| Formula | Theory | Hirshfeld charge of Sb in the first product [e] | Cl-H bond length in the second product (bond formed by the reaction) [Å] | Mayer bond order of the new Cl-H bond in the second product | net charge on Cl in the second product from Hirshfeld population analysis [e] |
|---|---|---|---|---|---|
| gas-phase abstraction reaction between Sb(N(CH3)2)3 and chlorine atoms producing Sb(CH3NCH2)(N(CH3)2)2 plus HCl | ωB97X-D3(BJ) | 0.47 | 1.28 | 0.99 | -0.13 |